Computed values

formula; symmetry; system; method; remark; result; measured
GaB5P6; Cm; -0.75% biaxial strain in the (001) plane; DFT (PBE); doubtful: the gap is so narrow that the bands may be crossed or inverted; theoretical E_g^dir 0.413 eV; -
Bi4Te3Se3; -; sheet; HSE06@PBE; -; theoretical band gap E_g 1.33 eV; -
orthorhombic Cu2SnP2Cl2; Fmm2, No. 42; uniaxial strain ε = +1.2% along [001]; PBE+D3(BJ); -; "electronic DOS in a window of about ±0.2 eV centered on the Fermi energy 0.331 states/eV per atom; strain energy per atom 0.056 meV per atom; longitudinal stress in uniaxial tension (+) or compression (−) 0.169 GPa"; -
tetragonal Ba2PbSnO6; P4/mmm, No. 123; [110] axis strained by +1%, remaining dimensions unchanged; r2SCAN meta-GGA; -; "strain energy per atom 0.953 meV per atom; longitudinal stress in uniaxial tension (+) or compression (−) 2.466 GPa"; -
rhombohedral Zn2SeTe; R3m, No. 160; -; PBE0; -; theoretical band gap E_g 2.17 eV; ZnSe0.5Te0.5 (alloy, F-43m): band gap = 2.12 eV
orthorhombic Cd3Mg4O7; Imm2, No. 44; uniaxial strain ε = +0.5% along [010]; r2SCAN meta-GGA; -; volume per atom 13.6 Å³ per atom; -
monoclinic Mg6ZnO7; C2/m, No. 12; -0.5% isotropic strain within the (100) plane; DFT (PBEsol); -; "a-axis lattice constant 9.913 angstrom; lattice parameter b 2.970 angstrom; c 8.903 angstrom; density 4.115 g/cm3; avg. NN distance r_NN 2.094 angstrom; shortest Zn–neighbor distance in the first coordination shell 2.121 angstrom"; -
FeCo3; C2/m; -; r2SCAN meta-GGA; -; theoretical band gap E_g 0.00 eV; -
trigonal NbMoN2; P-3m1, No. 164; +3% isotropic strain within the (11-20) plane; PET-OMAD-S (machine-learned potential); -; "strain energy per atom 37.99 meV per atom; mean in-plane stress σ_∥ (positive = tensile) 19.61 GPa"; -
tetragonal Ba2ZrTiO6; P4/mmm, No. 123; -1.5% isotropic strain within the (110) plane; PET-OMAD-S (machine-learned potential); -; volume per atom 13.3 Å³ per atom; -
trigonal BaSc2Si2O8; P-3, No. 147; -; rigid-ion Morse (force field); doubtful: it relaxed to a cell whose proportions differ from the given one's by over 8%; volume per atom 17.0 Å³ per atom; -
tetragonal KLaTi2O6; I-42m, No. 121; constrained to the KLaZr2O6 lattice; SCAN; -; theoretical band gap E_g 1.96 eV; -
tetragonal AgLi3H8N4; I-4, No. 82; +3% biaxial strain in (001), no Poisson relaxation; revTPSS; -; theoretical E_g^dir 2.162 eV; -
Ga2SeS; -; 2D sheet; revPBE; -; theoretical band gap E_g 2.08 eV; -
monoclinic CoPd2Mn; Cm, No. 8; -; DFT (PBE); -; net magnetic moment μ 1.57 Bohr magnetons per atom; -
AuAlS2; C2/m; -; DFT (PBE); -; "density 6.630 g/cm3; avg. NN distance r_NN 2.458 angstrom; a-axis lattice constant 6.163 angstrom; lattice parameter b 3.526 angstrom; c 7.105 angstrom; β (conventional cell) 110.8 degrees"; -
hexagonal BaMoS3; P6_3/mmc, No. 194; -0.8% isotropic strain within the (11-20) plane; DFT (PBEsol); -; "electronic DOS in a window of about ±0.2 eV centered on the Fermi energy 0.430 states/eV per atom; spin polarisation of the electronic states near the Fermi level 67.81 %; largest local spin magnetic moment μ_spin 1.014 Bohr magnetons; strain energy per atom 1.215 meV per atom; mean in-plane stress σ_∥ (positive = tensile) -0.986 GPa"; -
hexagonal NdNi3Ga2; P-62m, No. 189; -; DFT (PBE); -; formation energy per atom -0.52 eV atom⁻¹; -
monoclinic SnO2; C2, No. 5; +1% isotropic strain within the (001) plane; PBE0@PBE; -; theoretical E_g^dir 4.748 eV; unstrained SnO2 (rutile, P42/mnm): band gap = 3.54 eV (298 K, direct)
monoclinic Ni4Sn3Si; Pm, No. 6; -; WC; -; electronic DOS in a window of about ±0.2 eV centered on the Fermi energy 0.324 states/eV per atom; -
monoclinic Ge3Si3N8; C2, No. 5; -; DFT (PBEsol); -; "a-axis lattice constant 9.366 angstrom; lattice parameter b 6.638 angstrom; c 6.577 angstrom; density 4.714 g/cm3; avg. NN distance r_NN 1.763 angstrom; β (conventional cell) 134.5 degrees"; -
LiBiBr4; -; 2D sheet, strained +0.5% along both in-plane axes; HSE06 hybrid DFT; -; theoretical band gap E_g 3.29 eV; -
orthorhombic MgBi2O5; Cmcm, No. 63; -; DFT (PBEsol); -; formation energy per atom -1.44 eV atom⁻¹; -
NiPdAl2; P21/m; -; DFT (PBE); -; volume per atom 13.6 Å³ per atom; -